With r2SCAN+rVV10 shifted to the HSE06 gap, we obtain for triclinic Rb2HgPuCl6 (space group P-1, triclinic) a static index of refraction (electronic only) of 1.94, an ε∞ of 3.77, a n(589 nm) of 1.65, an optical birefringence (λ → ∞) of 0.111, a Δn at 589 nm of 0.253 and a photon energy at which the direct absorption coefficient reaches 1 μm⁻¹ of 1.29 eV.